DFT results

crystal; case; method; remark; result
hydrogenated amorphous silicon carbonitride (a-SiCN:H, 39 at.% H, Si₃₆N₂₂C₂₈H₅₄ cell); reaction Si-C + H2S → Si-SH + H-C of one molecule with one Si-C bond, at one 1.85 Å bond picked as typical, with the attacked Si bonded to 1 H, 1 N and 2 C, and the leaving C to 1 H and 3 Si at angles of 106°, 110° and 116° to the bond, at the transition state; r2SCAN+rVV10; the glass is a bond-switching model; "attacked-Si Bader charge 2.76 e; Bader charge q(C) of the leaving atom -1.77 e; atoms-in-molecules (AIM) net charge of the molecule's sulfur -0.51 e; AIM charge on the hydrogen atom being transferred 0.09 e"
porous organosilicate glass (SiCOH) with two methyl groups to three Si (modelled as Si27C18O45H54); reaction Si-CH3 + H2 → Si-H + CH4 of one molecule with one Si-CH3 bond, at one 1.83 Å bond picked as typical, with the attacked Si bonded to 3 O and 1 C, and the leaving C to 3 H and 1 Si at angles of 110°, 110° and 112° to the bond, before the molecule comes; r2SCAN+rVV10; the glass is a bond-switching model; "attacked-Si Bader charge 3.16 e; Bader charge q(C) of the leaving atom -0.74 e"